Simulation summary

formula, theory, remark, top zone-centre optical mode [cm-1]
cubic rubidium calcium fluoride, DFT-r2SCAN, without LO-TO splitting, 417